At the r2SCAN+rVV10 level, the reaction C5H5* → C5H4* + H* (ligand's decomposition on a metal; following CpH → C5H5* + H) on uncovered Cu(111) surface (0.88 nm² supercell) (remark: not checked against measurements) shows an energy of the products relative to the reactants of 1.08 eV.
According to LDA on r2SCAN+rVV10 geometries, Ba on the Al site at the 180° domain boundary on the (11-20) plane in wurtzite AlN (armchair inversion domain boundary, supercell charge -1, wall cross-section 107 Å² per defect, wall advancing without bending) (remark: not checked against measurements; uncorrected for its images' field, which can attract the wall) has a barrier to the wall stepping through the defect in the more favorable direction of 2.006 eV, a harder-direction activation barrier for a domain-wall step across the defect of 2.006 eV, a highest overall energy barrier for domain-wall motion past the defect in the easier direction of 2.359 eV and an overall energy barrier for the domain wall to pass the defect, harder direction of 2.360 eV.
According to DFT-PBEsol, the band of the bend of OH bonded to Si (mixed with the motion of the slab's own bonds; the 3rd highest in wavenumber of 3 such; one mode per cell) at the reacting site before the step O-H* + SiMe3(NMe2) → O-SiMe2(NMe2)* + CH4 on amorphous SiO2 with 4.1 OH per nm² (1.5 nm² cell) (remark: such values missed their lab check in r2SCAN+rVV10; one small patch, and a learned potential made the glass; less sure, as it couples to atoms that were held) has a harmonic frequency of 814 cm⁻¹.
According to RPBE at r2SCAN's lattice, La on Zr's site next to P on Si's site in ZrSiO4 (I41/amd) (charge -2, C1 symmetry) has a mean P–O distance (defect P to 3 O neighbours) of 1.580 Å.
At the LAK on r2SCAN geometries level, a Zn atom (bonded to 3 O; to 4 O without the defect; 2.38 Å from the defect) at an O vacancy holding one H (charge +1; as H on metal; the missing O was bonded to 4 Zn; nearest metals Zn at 1.7 Å, Zn at 1.9 Å, Zn at 2.1 Å, Zn at 2.4 Å and Zn at 3.4 Å) in a-GaZnO (Ga:Zn = 1:2) (remark: such values missed their lab check; a learned potential made the glass) shows a ⁶⁷Zn NMR quadrupolar coupling parameter C_Q of 47.4 MHz.
At the RPBE//rev-vdW-DF2 level, the dissociation of adsorbed CH3CH2I to adsorbed C2H5 and I on Mo(110) with 2.3 preadsorbed acetylacetonate ligands per nm² (1.75 nm² cell, acac: acetylacetonate) (remark: the layer rearranges into a higher form than its reference, and a lower one may exist; the layer has a lower arrangement that the search missed) shows an ETS − E(separately adsorbed products) of 2.50 eV.
According to DFT-r2SCAN, oxygen vacancy, low-density amorphous InGaZnO4, 5.24 g/cc (structure 6, 168 atoms per cell) (remark: a learned potential made the glass; not checked against measurements; the RPA puts such levels lower in energy) has a (+2/0) charge transition level below the conduction band minimum, between the most stable site of each charge state of -0.14 eV.
At the DFT-r2SCAN level, a neutral Al vacancy in Al (Fm-3m) (remark: not checked against measurements) shows a formation energy of 0.73 eV.
According to DD-RSH-CAM, the Li_{Ti} defect in tausonite (SrTiO3) (remark: this charge state isn't settled) has a nearest-neighbour Li–O distance, charge state +1 of 1.81 Å, a displacement of Li from the lattice site in charge state +1 of 0.37 Å, a nearest-neighbour Li–O distance, charge state 0 of 1.85 Å, a displacement of Li from the lattice site in charge state 0 of 0.37 Å, a nearest-neighbour Li–O distance, charge state -3 of 2.08 Å and a displacement of Li from the lattice site in charge state -3 of 0.01 Å.
At the DFT-r2SCAN level, the S_{Ge}-F_{i} associate in α-Ge (global-minimum configuration found for each charge state) shows a P_min (q = +1, EF at VBM), lowest principal value of the elastic dipole tensor Pij (P > 0 for expansion) of 4.6 eV, an intermediate principal value of the elastic dipole tensor (positive = expansive) for charge state +1, Fermi level at the VBM of 4.6 eV and an elastic dipole tensor, max. principal value (q = +1, EF at VBM, > 0 for expansion) of 8.5 eV.
At the r2SCAN+rVV10//rev-vdW-DF2 level, the splitting of surface-bound SiH2I2 into surface-bound SiHI2 and H on the Ni/Si-terminated (111) face of NiSi already carrying 8.6 CO adsorbates per square nanometer (supercell area of 1.16 nm²) (remark: the same calculation in rev-vdW-DF2 missed its lab check on clean surfaces' barriers; the surface itself rearranges; the layer rearranges into a higher form than its reference, and a lower one may exist; the barrier may be too low, as DFT didn't follow the whole path) shows an ETS − E(separately adsorbed products) of 1.43 eV and a transition-state energy referenced to the vapour-phase reactant of 1.51 eV.
According to PBEsol ΔSCF on r2SCAN+rVV10 geometries, a surface Rh atom (bonded to 9 Rh, and to Ti of the adsorbate; 0.1 Å above the adsorbate-free surface's top heavy atom) beside reacted TiI4 (split into I3Ti (on Rh) and I (on Rh)) on Rh(111) (clean surface) (adsorbate coverage of 1.01 per nm²) (remark: its lab check passed, but had no case like this; other products may be lower) has a BE(Rh 3d5/2) relative to the Fermi edge with single-line experimental calibration of 307.07 eV and a Rh 3d5/2 binding energy shift relative to the substrate peak of -0.14 eV.
According to binary-encounter-Bethe (BEB) theory on Hartree-Fock orbitals with an ωB97M-V threshold, gaseous Hf(OMe)4(PMe3) (name: tetramethoxo(trimethylphosphine)hafnium) (remark: not checked against measurements) has a total electron impact ionisation cross-section at 10 eV of 0.272 Å², a total electron impact ionisation cross-section at 12 eV of 0.970 Å², a total electron impact ionisation cross-section at 15 eV of 3.55 Å², a total electron impact ionisation cross-section at 20 eV of 10.2 Å², a total electron impact ionisation cross-section at 30 eV of 21.0 Å² and a total electron impact ionisation cross-section at 50 eV of 30.4 Å².
At the DFT-r2SCAN level, an O atom (bonded to 3 In and 1 Ga at 1.97 to 2.27 Å) in amorphous indium gallium zinc oxide with an atomic ratio of In:Ga:Zn = 1:2:1 (quenched, defect-free, sample ID 8) (remark: such values missed their lab check; a learned potential made the glass) shows a ¹⁷O C_Q of -2.29 MHz and a η (EFG) of 0.12.
At the r2SCAN-D4//ωB97X-D3(BJ) level, the pre-reaction adduct of MoOCl3 and HN(CH3)2 on the gas-phase protolysis path yielding MoO(N(CH3)2)Cl2 + HCl (doublet spin state) (remark: not checked against measurements) shows a H − H(separated reactants) at 298 K of -143.0 kJ mol⁻¹.
At the DFT-r2SCAN level, the O_{P}-Si_{In} associate in zinc blende InP (F-43m) (charge +2, Cs symmetry, local vibrational mode: the 2nd highest of 7 found about its light atoms, an asymmetric P-Si-P stretch) (remark: the defect has a further local mode, which wasn't calculated) shows a fraction of the mode's kinetic energy localized on the defect's Si atom of 0.62, a greater of the fractional contributions to the mode kinetic energy from the 2 P neighbours 2.32 Å away from the Si of the defect of 0.16, a fraction of the mode's kinetic energy on a P atom 2.32 Å from the defect's Si atom (smaller fraction of 2 such atoms) of 0.16, a fraction of the mode's kinetic energy localized on the defect's O atom of 0.03 and a displacement angle θ relative to ⟨110⟩ (defect Si) of 0 °.
According to LAK on r2SCAN geometries, an O atom (bonded to 4 In and 1 Zn; to 3 In and 1 Zn without the defect; 3.89 Å from the defect) at an O vacancy with one H 2.2 Å away (charge -1; as H on metal; the missing O was bonded to 2 In and 1 Zn; the metals nearest to the vacant site are In at 1.6 Å, In at 1.8 Å, Zn at 2.3 Å, In at 3.2 Å and In at 3.3 Å) in a-InZnO (In:Zn = 1:1) (remark: such values missed their lab check; a learned potential made the glass; the structure isn't a minimum in HSE06; it may ionize in a larger cell; metals trap two of the electrons, and in HSE06 such forms are almost never as stable as charge +1; the sign means little, as η is near 1) has a ¹⁷O C_Q of -1.41 MHz.
According to LAK on r2SCAN geometries, a Ga atom (bonded to 4 O; 1.64 Å from the defect) at an O vacancy (charge 0; the missing O was bonded to 3 Ga; nearest metals Ga at 1.6 Å, Ga at 1.6 Å, Ga at 2.9 Å, Zn at 3.7 Å and Ga at 3.7 Å) in a-GaZnO (Ga:Zn = 5:1) (remark: such values missed their lab check; a learned potential made the glass) has a C_Q(⁷¹Ga) of 22.6 MHz.
According to ωB97M-V//ωB97X-D3(BJ), gaseous Ni(SiClF2)Cl has a spin multiplicity of the ground state of 1.
According to RPBE//r2SCAN+rVV10, the etch step HCl(g) → Cl (on 1 Zr) + H (on 1 O) (HCl splitting its H-Cl bond, starting over Zr and O) on monoclinic-phase ZrO2(001) hydroxylated to 7.5 bridging OH per nm² (cell area 1.07 nm²) (remark: not checked against measurements) has a ΔE_rxn from isolated reactants to product of -0.64 eV.
At the HISS level, an extra oxygen atom in an interstitial position near the boundary between HfO2 (amorphous) and MoS2 (monolayer) (inside the amorphous HfO2 film, 3.7 Å off interface 2, +1 state bonded to 1 hafnium and 1 oxygen, -2 state bonded to 3 hafnium) (remark: one site in one model; shallow levels aren't counted; the defect moves or rebonds away from this site; its depth differs with its charge) shows a stable charge state with the Fermi level at the VBM of monolayer MoS2 of 0.00 e and a most stable charge state for EF at the CBM of single-layer MoS2 of -2 e.
According to RPBE on rescaled r2SCAN geometries, interstitial Cl in CoSi (P213) (most stable site, Cl next to 2 Co and 2 Si, host Si displaced off the lattice sites, Cl taken from HCl with release of H2) (remark: not checked against measurements; the small cell strains the interstitial, raising its energy) has a solution energy E_sol excluding zero-point energy of 9.31 eV and an energy of solution corrected for zero-point vibrations using r2SCAN frequencies of 9.34 eV.
According to DFT-r2SCAN, the Al_{Zr}-Ta_{Hf} associate in HfZrO4 (Pc) (polar orthorhombic phase, alternating Hf/Zr (001) layers, charge state -2) (remark: such values missed their lab check) has an O 1s binding energy shift relative to defect-free bulk in the initial-state approximation (single atom 4.2 Å from the defect centre) of -0.62 eV.
According to rev-vdW-DF2, deposition of solid W from gaseous W(CO)6 and O3 by W(CO)6 + 6 O3 → W + 6 CO2 + 6 O2, with all other species gaseous (remark: this method missed its lab check, putting depositions too far uphill) has an electronic energy of reaction of -22.07 eV, a Gibbs free energy of reaction at 200 °C and 1 bar partial pressure of each gas of -24.87 eV, a Gibbs free energy of reaction at 300 °C and 1 bar partial pressure of each gas of -25.48 eV and a Gibbs free energy of reaction at 400 °C and 1 bar partial pressure of each gas of -26.08 eV.